r²SCAN predicts that diffusion of interstitial F in ordered zinc blende Si0.5Ge0.5 (q = -1) (remark: not checked against measurements) has a barrier to long-range migration in 3D of 0.91 eV. HSE gives a Sc monovacancy in monoclinic Sc2Se2S (C2/m) (2d site at (0, 0.5, 0.5)) a (+/-) level relative to the valence band maximum of 0.38 eV, a (+/-) level's depth below the conduction band minimum of 1.15 eV, a (-/3-) level relative to the valence band maximum of 0.41 eV and a (-/3-) level's depth below the conduction band minimum of 1.12 eV. r²SCAN predicts that the (001) surface of orthorhombic Ca2RuO4 (Pbca) (terminated by O over Ca) has a surface energy per unit area of 0.83 J/m². HSE predicts that the (1-11) surface of triclinic SrAg2SnSe3S (P1) (terminated by SeS over SrAg2Sn, from the bulk band edges) has an ionisation energy of 5.24 eV. r2SCAN+rVV10 predicts that the (100) surface of BaGeS3 (P21/c) (ending in S over Ba) has an average surface energy of 0.37 J/m², an offset of occupied surface levels above the VB edge of 0.21 eV and a half the trace of the mean surface stress tensor (tensile positive) of 0.5 N/m. r²SCAN predicts that the (111) surface of orthorhombic Ba3Ga2N4 (Pnna) (terminated by Ga over Ba, from the bulk band edges) has an ionisation energy of 2.02 eV. r2SCAN+rVV10 gives a neutral Ca monovacancy in tetragonal ordered CaMg0.5Zn0.5Bi2 (I-4m2) (calcium-rich environment) an unrelaxed defect formation energy of 3.01 eV. r²SCAN gives the (111) surface of cubic ZnIr2S4 (Fd-3m) (terminated by a half layer of Ir over Zn) an unoccupied surface-state depth (E_c − E_ss) of 1.08 eV and a directionally averaged tensile surface stress of -0.7 N/m. HSE predicts that a W interstitial defect in rhombohedral ordered PbZr0.5Ti0.5O3 (R3m) (remark: further charges may be stable) has a (2+/0) level relative to the valence band maximum of 2.90 eV, a (2+/0) level's depth below the conduction band minimum of 1.00 eV, a (0/-) level relative to the valence band maximum of 3.29 eV, a (0/-) level's depth below the conduction band minimum of 0.61 eV, a (-/2-) level relative to the valence band maximum of 3.37 eV and a (-/2-) level's depth below the conduction band minimum of 0.53 eV. r²SCAN gives the (110) surface of monoclinic BaGe2F6 (C2/c) (terminated by F over Ba) an outward displacement of the outermost F atoms relative to the slab centre of 0.03 angstrom. r2SCAN+rVV10 predicts that the (100) surface of C2H6O6P2Pu (P21/c) (ending in H over 2 H) has an atom-projected moment m of the Pu atoms closest to the surface of 3.54 μ_B. r²SCAN gives a defect pair of O-site N and Zr-site Sc in m-ZrO2 an association energy (N_O[2+] + Sc_Zr[-] -> (N_O-Sc_Zr)[+], > 0 is attractive) of 0.71 eV and an association energy (N_O[-] + Sc_Zr[-] -> (N_O-Sc_Zr)[2-], > 0 is attractive) of -0.31 eV. r²SCAN gives the (001) surface of orthorhombic CeAu4Si2 (Cmmm) (terminated by a half layer of CeAu2 over Au2Si2) a surface energy per unit area of 1.27 J/m². r2SCAN with HSE06 band edges gives an O monovacancy in monoclinic RbVO(P2O7) (P2_1/c) (4e site, x = 0.04, y = 0.02, z = 0.9, in the growth limit that most favours the defect) (remark: further charges may be stable) a defect formation energy at the valence band maximum (q = +2) of -2.63 eV, a defect formation energy at the valence band maximum (q = +1) of -1.62 eV and a defect formation energy at the valence band maximum (q = 0) of 0.86 eV. r2SCAN+U+rVV10 gives triclinic FeH10C8O12 (P-1) a shortest H–O distance of 0.98 angstrom, a shortest C–O distance of 1.23 angstrom and a shortest Fe–O distance of 2.06 angstrom. r²SCAN gives the (001) surface of orthorhombic Sr3Tl5 (Cmcm) (terminated by a half layer of Tl over 2 Sr and, on the other side, terminated by a half layer of Tl over SrTl3) an average surface energy of 0.62 J/m² and a half the trace of the mean surface stress tensor (tensile positive) of 0.6 N/m. r2SCAN with HSE06 band edges predicts that the Ta self-interstitial in triclinic Bi3TaO7 (P-1) (remark: further charges may be stable) has a number of unpaired electrons per defect of charge +5 of 0.00, a number of unpaired electrons per defect of charge +4 of 1 and a number of unpaired electrons per defect of charge +1 of 0.00. DD-RSH-CAM predicts that an O monovacancy in cubic Dy2O3 (Ia-3) has a ZPL energy for hole capture by the +1 charge state of 4.14 eV, a reorganisation energy λ for hole capture by a centre of charge +1 of 0.99 eV, a ⟨ħω⟩ (h⁺ capture, initial q = +1) of 49 meV, a Huang–Rhys factor (lower bound) for hole capture in the +1 charge state of 20.2, a crossing-point barrier for nonradiative multiphonon hole capture by the center in charge state +1 of 2.52 eV and an E_em (radiative h⁺ capture, initial charge +1) of 3.15 eV. HSE gives the (01-12) surface of CuCrO2 (R-3m) (ending in O over CuCr, from the bulk band edges) an electron affinity of 2.39 eV. HSE gives P-site S in monoclinic Ca3Ge2P4 (P2_1/c) (4e site (0.0, 0.56, 0.75)) (remark: further charges may be stable) a (+/-) level relative to the valence band maximum of 1.32 eV and a (+/-) level's depth below the conduction band minimum of 0.06 eV. r2SCAN with HSE06 band edges gives a Ca monovacancy in orthorhombic Ca3B2N4 (Pnnm) (Wyck. 2a, frac. coords. 0 0 0) (remark: further charges may be stable) a number of unpaired electrons per defect of charge -1 of 1 and a number of unpaired electrons per defect of charge -2 of 0.00. HSE predicts that a defect pair of Mg-site Ti and a H interstitial defect in rock salt MgO has a (0/-) level relative to the valence band maximum of 5.58 eV and a (0/-) level's depth below the conduction band minimum of 0.97 eV. r2SCAN+rVV10 predicts that CaZnAsCl (R-3m) has a formation energy per atom of -1.54 eV/atom. r²SCAN predicts that the (10-11) surface of Sc2Co3Ir (R-3m) (ending in half a plane of Co over Sc) has an outward displacement of the outermost Co atoms relative to the slab centre of -0.15 angstrom.